Calculated properties

Compound; Case; Theory; Remark; Hf 4f7/2 core-level binding energy (CLBE, from the surface's pre-adsorption vacuum level, aligned to one measured peak) [eV]
OH-terminated m-HfO2(-111) (terminal OH: 2.3 nm⁻², bridging OH: 2.3 nm⁻²); "surface Hf atom (bonded to 6 O, and to O of the adsorbate; 1.8 Å below the adsorbate-free surface's top heavy atom) beside the adsorbed product of the step O-MoF5* + H2O → O-MoF4(OH)* + HF (earlier: MoF6 binds at O-H and loses F as HF), coverage 0.76 per nm²"; PBEsol ΔSCF on r2SCAN+rVV10 geometries; "its lab check passed, but had no case like this; its calibration, in a metal, may not carry over; the product may have lower forms; less sure for a transition metal in a compound"; 21.12
silanol-terminated SiO2 (α-cristobalite, (101) face) with 4.9 single ≡Si–OH sites per nm²; "Hf atom (in CHCl2HfO2; bonded to 2 O and 2 Cl, and to 2 O of the surface) of the adsorbed product of the step O-HfCl3* + HCOOH → O-HfCl2(O2CH)* + HCl (earlier: HfCl4 binds at O-H and loses Cl as HCl), coverage 0.61 per nm²"; PBEsol ΔSCF on r2SCAN+rVV10 geometries; "its lab check passed, but had no case like this; its calibration, in a metal, may not carry over; the product may have lower forms; less sure for a transition metal in a compound"; 22.95